Simulation summary

DFT-PBEsol gives monoclinic Ca₃Au₂Zn₉ (C2/m) an electronic DOS in a window of about ±0.4 eV centered on the Fermi energy of 0.390 states/eV per atom.
DFT-PBEsol predicts that the neutral Co vacancy (Vac_Co) in rhombohedral Hf₂V₃Co (R3̄m) (24-atom cell) (remark: doubtful: the average over energy may be far from the value at the Fermi level itself, and can even change the other way) has an electronic DOS in a window of about ±0.4 eV centered on the Fermi energy of 1.229 states/eV per atom.